{"compound": "interstitial C near the interface of Al2O3 on 4H-SiC(0001)", "system": "5.4 Å into the 4H-SiC from interface 2, the C face, (000-1), of 4H-SiC against Al2O3, bonded to 1 C + 2 Si at charge +2, bonded to 4 Si at charge -2, Fermi level at the VBM of 4H-SiC, against graphite", "method": "HISS", "remark": "one site in one model; the defect moves or rebonds away from this site; its depth differs with its charge; not checked against measurements", "defect formation energy E_f for q = -2 [eV]": 12.48}
{"compound": "Ga vacancy near the interface of coherently strained Al0.25Ga0.75N on GaN(0001)", "system": "1.0 Å into GaN off interface 1, the Ga polar face (0001) of GaN abutting Al0.25Ga0.75N, 4 N bonds, Fermi level at the valence-band edge of GaN, Ga referenced to α-Ga", "method": "HSE06", "remark": "one site in one model; a hybrid's energy for a metal is a doubtful reference; not checked against measurements", "defect formation energy E_f for q = 0 [eV]": 7.83, "defect formation energy E_f for q = -1 [eV]": 9.21, "defect formation energy E_f for q = -2 [eV]": 11.03, "defect formation energy E_f for q = -3 [eV]": 13.24}
{"compound": "Rh(cyclo[CCHCHCHCH]) adsorbed on Si-terminated MnP-type RhSi(011) (axes b < a < c) precovered with 15.2 Si per nm²", "system": "1.58 nm² surface supercell", "method": "rev-vdW-DF2", "remark": "this method missed its lab check on clean surfaces; the surface itself rearranges; an adsorbed state may be short-lived", "ΔEf (vs. Rh(s), CH4(g), H2(g)) [eV]": 4.14, "ΔE_ads relative to the clean surface (positive = weaker adsorption) [eV]": -0.97}
{"compound": "interstitial O near the monoclinic HfO2(001)/amorphous SiO2 interface", "system": "2.2 Å into the monoclinic HfO2 from interface 1, bonded to 2 Hf + 1 O at charge +2, bonded to 2 Hf + 1 Si at charge -2, Fermi level at the VBM of monoclinic HfO2, against O2 molecules", "method": "HSE06", "remark": "one site in one model; the defect moves or rebonds away from this site; not converged with the cell's size; its depth differs with its charge; not checked against measurements", "defect formation energy E_f for q = -1 [eV]": 3.75, "defect formation energy E_f for q = -2 [eV]": 5.40}
{"compound": "CH3C(C)NCCH2 on η2-CuAl(001) with mixed Al/Cu termination (cell axes ordered b < c < a)", "method": "r2SCAN+rVV10//rev-vdW-DF2", "remark": "the same calculation in rev-vdW-DF2 missed its lab check", "energy of formation from CH4(g), NH3(g) and H2(g) [eV]": 6.63}
{"compound": "CH3C(ads) on Rh(100)", "method": "r2SCAN+rVV10//rev-vdW-DF2", "remark": "the same calculation in rev-vdW-DF2 missed its lab check", "formation energy referenced to gas-phase CH4 and H2 [eV]": 0.79}
{"compound": "CH3CH(CH2)CH3 adsorbed on Al-terminated θ-CuAl2(001) precovered with 2.7 (Cp) per nm²", "system": "1.83 nm² cell", "method": "optB88-vdW//rev-vdW-DF2", "remark": "the same calculation in rev-vdW-DF2 missed its lab check on clean surfaces; the layer rearranges into a higher form than its reference, and a lower one may exist", "formation energy referenced to gas-phase CH4 and H2 [eV]": 2.65}
{"compound": "Hf(NH2)CpCl3 adsorbed on Hf/N-terminated HfN(100)", "method": "optB88-vdW//rev-vdW-DF2", "remark": "the same calculation in rev-vdW-DF2 missed its lab check", "formation energy w.r.t. Hf(s) + CH4(g) + HCl(g) + NH3(g) + H2(g) [eV]": -4.86}
{"compound": "SiHCl2 on the Ni/Si-terminated (111) surface of NiSi at an initial CO coverage of 8.6 nm⁻²", "system": "1.16 nm² surface supercell", "method": "r2SCAN+rVV10//rev-vdW-DF2", "remark": "the same calculation in rev-vdW-DF2 missed its lab check on clean surfaces; the layer rearranges into a higher form than its reference, and a lower one may exist", "energy of formation from HCl(g), SiH4(g) and H2(g) [eV]": -1.80, "ΔE_ads relative to the clean surface (positive = weaker adsorption) [eV]": 1.01}
{"compound": "near-interface H interstitial in HfO2/Ge(001)", "system": "0.1 Å into the Ge from interface 2, the lower (001) face of Ge against HfO2, bonded to 1 O at charge +1, bonded to 1 O at charge -1, Fermi level at the VBM of Ge, against H2 molecules", "method": "HSE06", "remark": "one site in one model; includes a wider rearrangement of the stack; the H stays a proton, with its electrons on the stack's own atoms; not checked against measurements", "defect formation energy E_f for q = 0 [eV]": 0.13, "defect formation energy E_f for q = -1 [eV]": 0.52}
{"compound": "F at an interstitial site in amorphous In-Ga-Zn oxide (In:Ga:Zn = 2:3:1 at. ratio)", "system": "site where it relaxes to a fluoride ion in the -1 charge state, F coordinated to Ga (1.96 Å) and Zn (2.04 Å), Fermi level at the CBM, relative to ½F2", "method": "HISS", "remark": "a learned potential made the glass; not checked against measurements; one site in one model; includes a lasting rearrangement of the glass", "E^f (q = -1) [eV]": -3.50}
{"compound": "substitutional F at the O site in amorphous In2O3", "system": "O site, host d(O–In) = 2.12, 2.15, 2.17, 2.47 Å, EF = E_CBM, μ = ½E(F2) and ½E(O2)", "method": "r2SCAN", "remark": "a learned potential made the glass; not checked against measurements; one site in one model; includes a lasting rearrangement of the glass", "E^f (q = +1) [eV]": -1.95}
{"compound": "Al2SiO5/GaN(0001) interface with a nearby oxygen vacancy", "system": "3.7 Å into the amorphous Al2SiO5 from interface 2, the N face, (000-1), of GaN against Al2SiO5, at a site bonded to 1 Al + 1 Si, Fermi level at the VBM of GaN, against O2 molecules", "method": "r2SCAN", "remark": "one site in one model; includes a wider rearrangement of the stack; not converged with the cell's size; not checked against measurements", "defect formation energy E_f for q = 0 [eV]": 5.34}
{"compound": "Ni(CH3NC(CH3)NCH2)(Me-amd) adsorbed on Al-terminated Ni2Al3(10-11)", "system": "Me-amd: N,N'-dimethylacetamidinate", "method": "RPBE//rev-vdW-DF2", "remark": "the same calculation in rev-vdW-DF2 missed its lab check", "formation energy (reference phases: Ni(s), CH4(g), NH3(g), H2(g)) [eV]": 8.76}
{"compound": "SiHI2 on N(CH3)2-covered, Si-terminated Mo3Si(110) (N(CH3)2 coverage 3.7 nm⁻²)", "system": "1.35 nm² surface supercell", "method": "rev-vdW-DF2", "remark": "this method missed its lab check on clean surfaces; the layer rearranges into a higher form than its reference, and a lower one may exist; the search may have missed a lower arrangement of the layer", "energy of formation from HI(g), SiH4(g) and H2(g) [eV]": -2.57}
{"compound": "atomic Al adsorbed on Al/Ru-terminated RuAl(110)", "method": "optB88-vdW//rev-vdW-DF2", "remark": "the same calculation in rev-vdW-DF2 missed its lab check", "formation energy relative to the Al bulk phase [eV]": -0.93}